DFT results

| Formula | Case | Theory | Permanent electric dipole moment [D] |
|---|---|---|---|
| gaseous SiHEt | name: ethylhydridosilicon | ωB97M-V without VV10//ωB97X-D3(BJ) | 1.59 |